Computed values

crystal, case, theory, remark, "third-layer segregation energy between the dimer rows, referenced to the ninth layer, negative if favourable [eV]", "E(layer 3, under a dimer row) − E(layer 9) [eV]", "layer-9-to-layer-4 segregation energy, inter-row position, negative values favour segregation [eV]"
clean Si(001)-2×1 with +1.5% in-plane biaxial strain, "neutral Te atom on Si's site, 2.44 nm² supercell", RPBE//r2SCAN+rVV10, r2SCAN+rVV10 missed its lab check; its electronic state is in doubt; may include the trapping of the dopant's carrier, -0.75, -0.69, -0.65